Computed values

PET-MAD-S 1.6 (machine-learned potential) gives Ba1 O6 Sr1 Ti2 [Imm2] a mixing energy relative to BaTiO3 and SrTiO3 in the Amm2 structure of 9.441 meV atom⁻¹.